Relaxed structures from a DFT study of interstitial Cl at the perfect screw dislocation in Ge (Fd-3m)

They can include metastable forms and reference structures, such as a clean host or a free molecule. Learned potentials proposed many of the starting structures, and made any amorphous part.

The defect in the dipole's cell (ClGe576, charge +1), relaxed in r2SCAN:
577
Lattice="21.2816 -19.7002 2.0054 20.7081 19.7002 -2.014 0 0 16.0607" pbc="T T T"
Ge 30.172 10.251 -1.001
Ge 27.84 9.472 -0.775
Ge 13.867 6.905 -0.665
Ge 13.872 9.365 -0.731
Ge 25.525 6.188 -0.562
Ge 16.19 10.204 -0.585
Ge 23.176 10.286 -0.567
Ge 25.488 13.593 -0.607
Ge 18.554 6.137 -0.491
Ge 20.868 6.982 -0.48
Ge 20.859 9.442 -0.524
Ge 16.19 12.664 -0.549
Ge 23.169 12.747 -0.514
Ge 18.504 13.507 -0.472
Ge 18.586 3.68 -0.346
Ge 18.481 15.966 -0.334
Ge 20.786 16.823 -0.312
Ge 20.715 19.278 -0.058
Ge 14.188 -0.476 0.046
Ge 16.445 0.377 -0.039
Ge 33.975 0.382 -0.03
Ge 40.81 0.407 -0.003
Ge 5.84 0.472 0.085
Ge 25.743 -3.667 0.408
Ge 14.114 -2.939 0.372
Ge 5.716 2.92 0.373
Ge 36.093 3.642 0.417
Ge 28.061 -2.823 0.568
Ge 30.022 0.592 0.633
Ge 33.772 2.812 0.571
Ge 8.049 3.668 0.629
Ge 11.826 -6.296 0.748
Ge 11.835 -3.877 0.668
Ge 8.047 6.147 0.731
Ge 30.462 -6.976 0.874
Ge 31.346 6.976 0.887
Ge 10.362 9.412 1.009
Ge 31.357 9.437 0.956
Ge 9.472 -6.987 1.086
Ge 10.362 6.946 1.089
Ge 32.789 -6.215 1.247
Ge 28.992 6.287 1.222
Ge 12.703 10.172 1.241
Ge 28.975 3.867 1.327
Ge 26.675 10.294 1.28
Ge 26.674 12.761 1.345
Ge 32.805 -3.749 1.366
Ge 7.065 -2.774 1.439
Ge 12.754 2.796 1.402
Ge 15.053 6.102 1.391
Ge 17.365 9.398 1.439
Ge 24.35 9.472 1.422
Ge 15.072 3.642 1.545
Ge 22.04 6.168 1.535
Ge 17.372 6.94 1.49
Ge 24.355 7.012 1.453
Ge 19.681 10.242 1.483
Ge 19.673 12.7 1.528
Ge 15.021 13.473 1.451
Ge 21.985 13.546 1.518
Ge 4.751 -3.64 1.562
Ge 35.124 -2.944 1.603
Ge 26.699 2.916 1.599
Ge 10.755 -0.569 1.673
Ge 19.757 2.857 1.697
Ge 22.063 3.709 1.672
Ge 21.954 16.003 1.663
Ge 26.617 0.45 1.912
Ge 17.535 -0.455 2.029
Ge 35.077 -0.495 1.955
Ge 24.36 -0.402 1.995
Ge 2.29 0.44 1.986
Ge 12.972 0.368 1.961
Ge 19.834 0.402 1.97
Ge 37.367 0.381 2.017
Ge 6.977 -0.341 2.114
Ge 20.043 -16.839 2.276
Ge 22.349 -15.984 2.297
Ge 22.23 -3.702 2.301
Ge 17.592 -2.911 2.274
Ge 24.534 -2.847 2.345
Ge 22.322 -13.526 2.433
Ge 19.953 -7.001 2.438
Ge 22.266 -6.158 2.448
Ge 15.286 -3.756 2.381
Ge 37.275 2.83 2.368
Ge 4.546 3.739 2.387
Ge 17.664 -12.759 2.481
Ge 24.637 -12.686 2.51
Ge 17.65 -10.3 2.53
Ge 24.633 -10.225 2.543
Ge 19.967 -9.46 2.484
Ge 15.3 -6.212 2.523
Ge 15.343 -13.593 2.579
Ge 26.952 -6.924 2.619
Ge 10.625 -2.893 2.614
Ge 12.985 -9.496 2.739
Ge 26.95 -9.382 2.684
Ge 12.988 -7.045 2.743
Ge 29.307 -3.654 2.693
Ge 32.537 3.67 2.703
Ge 29.291 -6.129 2.814
Ge 9.202 3.004 2.763
Ge 32.542 6.135 2.819
Ge 9.105 0.595 3.048
Ge 30.173 10.272 3.021
Ge 33.995 -7.079 3.248
Ge 8.299 -6.129 3.164
Ge 30.021 0.666 3.152
Ge 11.552 6.107 3.168
Ge 8.315 -3.654 3.284
Ge 30.179 3.077 3.282
Ge 11.554 3.638 3.314
Ge 27.829 7.044 3.284
Ge 13.875 9.375 3.295
Ge 27.838 9.498 3.271
Ge 31.617 -2.89 3.353
Ge 13.879 6.916 3.361
Ge 16.196 10.205 3.433
Ge 23.172 10.278 3.446
Ge 25.484 13.579 3.395
Ge 18.546 6.129 3.523
Ge 25.515 6.207 3.461
Ge 20.862 6.976 3.532
Ge 20.855 9.435 3.489
Ge 16.193 12.663 3.466
Ge 23.166 12.738 3.497
Ge 18.505 13.509 3.546
Ge 36.296 -3.769 3.602
Ge 3.548 -2.837 3.631
Ge 16.262 2.818 3.616
Ge 25.524 3.749 3.591
Ge 38.601 -2.916 3.701
Ge 23.222 2.896 3.705
Ge 18.574 3.67 3.666
Ge 18.484 15.968 3.686
Ge 20.787 16.824 3.71
Ge 27.896 -0.346 3.908
Ge 38.571 -0.459 3.962
Ge 3.382 -0.393 3.982
Ge 20.98 -0.424 4.012
Ge 16.308 0.371 3.985
Ge 23.253 0.442 3.977
Ge 33.974 0.385 4.03
Ge 40.862 0.403 4.003
Ge 20.719 19.278 3.993
Ge 13.989 -0.49 4.097
Ge 5.64 0.458 4.064
Ge 23.523 -16.808 4.277
Ge 18.876 -16.023 4.324
Ge 18.757 -3.733 4.3
Ge 21.06 -2.878 4.274
Ge 31.763 -0.569 4.321
Ge 18.787 -6.19 4.439
Ge 25.733 -3.646 4.419
Ge 14.113 -2.938 4.386
Ge 5.714 2.921 4.39
Ge 36.08 3.653 4.436
Ge 18.839 -13.563 4.466
Ge 25.808 -13.504 4.52
Ge 21.155 -12.719 4.453
Ge 21.141 -10.259 4.494
Ge 23.46 -9.419 4.535
Ge 16.473 -7.028 4.518
Ge 23.448 -6.957 4.482
Ge 28.049 -2.783 4.54
Ge 14.168 -12.778 4.634
Ge 16.481 -9.487 4.554
Ge 25.767 -6.113 4.579
Ge 11.78 -3.686 4.644
Ge 33.762 2.812 4.587
Ge 28.129 -12.691 4.693
Ge 14.165 -10.324 4.697
Ge 28.129 -10.234 4.707
Ge 11.781 -6.165 4.75
Ge 7.993 3.856 4.684
Ge 8.002 6.275 4.761
Ge 30.468 -6.995 4.886
Ge 31.348 6.97 4.895
Ge 30.459 -9.455 4.961
Ge 10.367 9.419 5.021
Ge 31.355 9.433 4.968
Ge 9.466 -6.962 5.113
Ge 10.357 6.96 5.097
Ge 32.822 -6.302 5.222
Ge 32.833 -3.878 5.295
Ge 29.017 6.216 5.253
Ge 12.701 10.187 5.27
Ge 26.655 10.324 5.303
Ge 7.075 -2.816 5.421
Ge 29 3.761 5.361
Ge 15.053 6.087 5.414
Ge 24.342 9.476 5.441
Ge 26.656 12.777 5.369
Ge 12.765 2.758 5.452
Ge 17.372 6.933 5.509
Ge 24.343 7.018 5.475
Ge 17.367 9.394 5.457
Ge 19.685 10.239 5.5
Ge 19.678 12.699 5.543
Ge 15.022 13.474 5.465
Ge 21.994 13.547 5.533
Ge 4.757 -3.661 5.564
Ge 35.112 -2.942 5.601
Ge 26.689 2.935 5.605
Ge 15.082 3.62 5.571
Ge 22.03 6.174 5.552
Ge 9.072 0.549 5.689
Ge 19.748 2.859 5.712
Ge 22.052 3.716 5.69
Ge 21.966 16.008 5.678
Ge 35.187 -0.478 5.937
Ge 26.733 0.48 5.883
Ge 17.529 -0.457 6
Ge 6.856 -0.388 5.98
Ge 24.443 -0.389 5.996
Ge 19.809 0.404 5.968
Ge 37.448 0.377 6.013
Ge 12.855 0.324 6.128
Ge 2.305 0.436 6.059
Ge 20.056 -16.844 6.29
Ge 22.359 -15.993 6.31
Ge 22.233 -3.693 6.318
Ge 17.584 -2.911 6.282
Ge 22.33 -13.534 6.448
Ge 15.281 -3.759 6.401
Ge 24.539 -2.835 6.363
Ge 37.286 2.821 6.367
Ge 4.545 3.739 6.401
Ge 17.663 -12.752 6.498
Ge 24.644 -12.693 6.525
Ge 17.651 -10.293 6.547
Ge 19.969 -9.454 6.502
Ge 19.956 -6.996 6.457
Ge 15.301 -6.216 6.531
Ge 22.27 -6.151 6.464
Ge 15.344 -13.587 6.602
Ge 24.631 -10.235 6.557
Ge 26.945 -6.959 6.623
Ge 9.202 2.873 6.63
Ge 12.979 -9.489 6.723
Ge 26.957 -9.424 6.69
Ge 12.979 -7.03 6.707
Ge 29.264 -3.679 6.663
Ge 32.509 3.65 6.711
Ge 29.27 -6.148 6.814
Ge 10.628 -3.02 6.779
Ge 32.525 6.124 6.834
Ge 31.726 -0.626 6.928
Ge 30.17 10.262 7.034
Ge 10.726 -0.612 7.063
Ge 8.278 -6.123 7.191
Ge 31.613 -3.038 7.211
Ge 11.53 6.106 7.176
Ge 33.992 -7.063 7.277
Ge 8.277 -3.654 7.333
Ge 30.175 2.945 7.336
Ge 11.513 3.633 7.298
Ge 27.819 7.061 7.266
Ge 13.872 9.364 7.308
Ge 27.831 9.505 7.268
Ge 13.868 6.904 7.373
Ge 16.191 10.203 7.448
Ge 25.489 13.591 7.429
Ge 18.555 6.137 7.544
Ge 25.514 6.207 7.473
Ge 20.859 9.442 7.511
Ge 23.176 10.286 7.468
Ge 16.19 12.663 7.481
Ge 23.169 12.747 7.52
Ge 36.293 -3.769 7.593
Ge 3.57 -2.842 7.64
Ge 16.283 2.824 7.646
Ge 25.524 3.751 7.611
Ge 20.869 6.983 7.556
Ge 18.504 13.506 7.56
Ge 38.595 -2.915 7.717
Ge 23.22 2.898 7.717
Ge 18.587 3.68 7.691
Ge 18.481 15.964 7.696
Ge 20.786 16.822 7.721
Ge 33.847 0.326 7.885
Ge 38.559 -0.461 7.992
Ge 3.525 -0.394 8.014
Ge 20.961 -0.421 8.013
Ge 27.778 -0.398 7.963
Ge 16.448 0.379 8
Ge 23.254 0.441 7.961
Ge 40.833 0.406 8.03
Ge 20.715 19.277 7.983
Ge 14.19 -0.474 8.081
Ge 5.842 0.471 8.118
Ge 29.975 0.597 8.097
Ge 23.521 -16.806 8.304
Ge 18.88 -16.02 8.332
Ge 18.752 -3.727 8.313
Ge 21.056 -2.875 8.288
Ge 25.727 -3.67 8.428
Ge 14.116 -2.937 8.405
Ge 5.716 2.92 8.405
Ge 36.074 3.628 8.429
Ge 18.843 -13.563 8.476
Ge 25.811 -13.504 8.545
Ge 21.156 -12.721 8.463
Ge 21.142 -10.263 8.507
Ge 23.459 -9.423 8.548
Ge 16.465 -7.028 8.536
Ge 23.445 -6.965 8.495
Ge 18.78 -6.186 8.454
Ge 28.039 -2.819 8.547
Ge 14.15 -12.768 8.648
Ge 16.474 -9.487 8.57
Ge 25.764 -6.132 8.585
Ge 33.758 2.761 8.555
Ge 14.147 -10.301 8.709
Ge 11.837 -3.873 8.7
Ge 8.049 3.669 8.66
Ge 28.124 -12.671 8.761
Ge 28.124 -10.219 8.751
Ge 11.827 -6.292 8.78
Ge 8.047 6.148 8.762
Ge 30.463 -6.991 8.888
Ge 31.35 6.979 8.912
Ge 30.463 -9.454 8.976
Ge 10.361 9.416 9.038
Ge 31.359 9.439 8.986
Ge 9.473 -6.979 9.119
Ge 10.362 6.949 9.12
Ge 32.793 -6.23 9.229
Ge 28.995 6.295 9.246
Ge 32.813 -3.773 9.286
Ge 28.987 3.877 9.325
Ge 12.695 10.195 9.272
Ge 26.675 10.297 9.33
Ge 12.754 2.798 9.435
Ge 15.052 6.105 9.428
Ge 26.675 12.763 9.387
Ge 7.066 -2.775 9.472
Ge 17.372 6.941 9.524
Ge 24.355 7.016 9.495
Ge 17.364 9.4 9.473
Ge 24.35 9.475 9.46
Ge 19.681 10.242 9.517
Ge 15.014 13.478 9.478
Ge 4.752 -3.641 9.597
Ge 35.119 -2.952 9.603
Ge 26.709 2.929 9.61
Ge 15.072 3.644 9.581
Ge 22.041 6.169 9.573
Ge 19.671 12.701 9.561
Ge 21.984 13.546 9.552
Ge 10.755 -0.567 9.705
Ge 19.762 2.857 9.735
Ge 22.067 3.71 9.714
Ge 21.953 16.003 9.696
Ge 35.052 -0.496 9.874
Ge 26.624 0.463 9.914
Ge 24.367 -0.396 10.02
Ge 2.291 0.438 10.023
Ge 12.971 0.37 9.995
Ge 19.838 0.404 10.02
Ge 37.351 0.379 9.998
Ge 17.539 -0.454 10.071
Ge 6.977 -0.34 10.148
Ge 20.047 -16.84 10.306
Ge 22.351 -15.984 10.329
Ge 22.231 -3.7 10.331
Ge 17.595 -2.911 10.309
Ge 15.287 -3.755 10.414
Ge 24.536 -2.842 10.371
Ge 37.261 2.826 10.383
Ge 4.546 3.74 10.419
Ge 22.322 -13.526 10.464
Ge 17.658 -12.764 10.508
Ge 24.636 -12.688 10.54
Ge 19.966 -9.461 10.514
Ge 19.954 -7.001 10.469
Ge 22.268 -6.157 10.477
Ge 15.336 -13.604 10.601
Ge 17.648 -10.303 10.56
Ge 24.631 -10.229 10.573
Ge 26.945 -6.934 10.642
Ge 15.301 -6.211 10.554
Ge 10.626 -2.892 10.646
Ge 30.043 0.625 10.616
Ge 26.948 -9.39 10.711
Ge 29.266 -3.685 10.678
Ge 32.55 3.65 10.68
Ge 12.986 -9.493 10.769
Ge 12.989 -7.043 10.774
Ge 29.284 -6.152 10.827
Ge 9.202 3.006 10.794
Ge 32.545 6.119 10.838
Ge 9.105 0.597 11.08
Ge 30.176 10.265 11.054
Ge 8.3 -6.127 11.199
Ge 30.214 2.983 11.219
Ge 11.55 6.112 11.2
Ge 33.979 -7.048 11.272
Ge 8.316 -3.653 11.317
Ge 31.612 -3.031 11.269
Ge 11.553 3.642 11.345
Ge 27.851 7.01 11.329
Ge 13.867 9.395 11.327
Ge 27.848 9.475 11.312
Ge 13.874 6.929 11.393
Ge 25.483 13.581 11.432
Ge 31.882 -0.615 11.545
Ge 25.527 6.198 11.496
Ge 20.855 9.436 11.522
Ge 16.191 10.212 11.463
Ge 23.172 10.279 11.481
Ge 16.184 12.672 11.498
Ge 23.166 12.738 11.531
Ge 36.287 -3.763 11.613
Ge 16.264 2.817 11.648
Ge 25.551 3.739 11.624
Ge 18.547 6.13 11.556
Ge 20.862 6.977 11.566
Ge 18.499 13.515 11.576
Ge 38.592 -2.912 11.726
Ge 3.547 -2.837 11.665
Ge 23.244 2.892 11.741
Ge 18.575 3.67 11.7
Ge 18.474 15.974 11.715
Ge 20.779 16.827 11.739
Ge 28.007 -0.351 11.829
Ge 38.524 -0.455 11.981
Ge 3.382 -0.393 12.018
Ge 16.306 0.37 12.02
Ge 23.302 0.438 12.028
Ge 34.03 0.409 11.991
Ge 40.83 0.402 12.031
Ge 20.7 19.28 12.021
Ge 13.988 -0.491 12.13
Ge 21.014 -0.421 12.055
Ge 5.639 0.459 12.097
Ge 23.524 -16.808 12.309
Ge 18.867 -16.026 12.349
Ge 18.764 -3.732 12.332
Ge 21.07 -2.877 12.308
Ge 25.746 -3.639 12.442
Ge 14.112 -2.939 12.418
Ge 5.715 2.922 12.422
Ge 18.835 -13.565 12.493
Ge 21.152 -12.72 12.482
Ge 21.141 -10.259 12.524
Ge 16.476 -7.029 12.549
Ge 23.454 -6.954 12.511
Ge 18.79 -6.19 12.47
Ge 28.071 -2.778 12.547
Ge 36.072 3.647 12.462
Ge 25.809 -13.503 12.551
Ge 16.48 -9.488 12.584
Ge 23.462 -9.417 12.565
Ge 25.776 -6.109 12.605
Ge 33.743 2.822 12.601
Ge 14.166 -12.784 12.657
Ge 28.131 -12.687 12.725
Ge 14.165 -10.329 12.725
Ge 28.129 -10.229 12.737
Ge 11.78 -3.688 12.676
Ge 7.993 3.859 12.715
Ge 11.782 -6.167 12.781
Ge 8.002 6.279 12.793
Ge 30.46 -6.983 12.914
Ge 31.358 6.945 12.921
Ge 30.46 -9.447 12.991
Ge 31.357 9.415 12.997
Ge 9.467 -6.968 13.145
Ge 10.357 6.967 13.128
Ge 10.365 9.429 13.054
Ge 32.803 -6.254 13.253
Ge 32.827 -3.809 13.326
Ge 29.055 6.114 13.277
Ge 12.692 10.217 13.302
Ge 26.66 10.314 13.333
Ge 29.073 3.617 13.398
Ge 15.051 6.088 13.439
Ge 26.659 12.77 13.4
Ge 7.075 -2.815 13.452
Ge 12.764 2.758 13.481
Ge 17.369 6.935 13.538
Ge 24.35 7.009 13.506
Ge 17.364 9.397 13.485
Ge 24.346 9.469 13.472
Ge 19.682 10.242 13.529
Ge 15.016 13.483 13.501
Ge 4.756 -3.66 13.598
Ge 35.121 -2.948 13.632
Ge 26.726 2.909 13.636
Ge 15.079 3.621 13.598
Ge 22.035 6.17 13.582
Ge 19.675 12.702 13.572
Ge 21.991 13.55 13.562
Cl 30.911 -0.015 13.656
Ge 9.072 0.55 13.72
Ge 19.756 2.857 13.742
Ge 22.062 3.712 13.719
Ge 21.963 16.01 13.706
Ge 26.895 0.462 13.905
Ge 17.536 -0.459 14.029
Ge 35.119 -0.497 13.968
Ge 6.857 -0.387 14.011
Ge 24.554 -0.389 14.032
Ge 19.82 0.402 13.998
Ge 37.395 0.377 14.044
Ge 2.291 0.438 14.087
Ge 12.851 0.324 14.157
Ge 20.046 -16.844 14.317
Ge 22.353 -15.994 14.339
Ge 22.251 -3.689 14.349
Ge 17.587 -2.913 14.312
Ge 15.282 -3.762 14.431
Ge 24.566 -2.836 14.397
Ge 37.272 2.824 14.399
Ge 4.543 3.74 14.431
Ge 22.327 -13.534 14.477
Ge 17.659 -12.755 14.527
Ge 19.97 -9.454 14.533
Ge 19.961 -6.994 14.488
Ge 22.278 -6.149 14.495
Ge 15.338 -13.591 14.629
Ge 24.643 -12.692 14.555
Ge 17.651 -10.295 14.577
Ge 24.633 -10.233 14.588
Ge 15.3 -6.22 14.561
Ge 26.959 -9.418 14.722
Ge 12.979 -7.037 14.738
Ge 26.947 -6.951 14.657
Ge 29.249 -3.662 14.71
Ge 9.203 2.874 14.66
Ge 12.979 -9.498 14.753
Ge 29.274 -6.137 14.849
Ge 10.627 -3.021 14.808
Ge 32.512 3.629 14.764
Ge 32.523 6.111 14.872
Ge 10.724 -0.613 15.093
Ge 8.278 -6.126 15.221
Ge 11.53 6.107 15.205
Ge 33.973 -7.02 15.319
Ge 31.61 -3.096 15.313
Ge 11.513 3.634 15.327
Ge 27.839 7.017 15.276
Ge 8.276 -3.657 15.363
Ge 30.218 2.847 15.478
Ge 36.285 -3.761 15.644
Ge 25.542 3.729 15.638
Ge 3.567 -2.838 15.669
Ge 16.281 2.822 15.67
Ge 23.232 2.89 15.743
Ge 38.589 -2.909 15.751
Ge 31.812 -0.721 15.762
Ge 38.525 -0.456 16.028
Ge 3.521 -0.391 16.039
Ge 20.987 -0.423 16.033
Ge 23.293 0.432 15.976
Ge 27.88 -0.398 16.085
Ge 23.517 -16.805 16.333
Ge 18.756 -3.727 16.342
Ge 21.063 -2.876 16.315
Ge 18.873 -16.023 16.362
Ge 18.839 -13.564 16.506
Ge 21.154 -12.722 16.493
Ge 21.143 -10.263 16.537
Ge 23.449 -6.963 16.528
Ge 18.781 -6.187 16.483
Ge 25.811 -13.502 16.575
Ge 16.474 -9.49 16.601
Ge 23.46 -9.422 16.579
Ge 16.465 -7.03 16.565
Ge 25.769 -6.128 16.623
Ge 14.15 -12.777 16.682
Ge 14.145 -10.307 16.74
Ge 28.124 -12.667 16.792
Ge 28.126 -10.214 16.785
Ge 30.463 -9.444 17.011
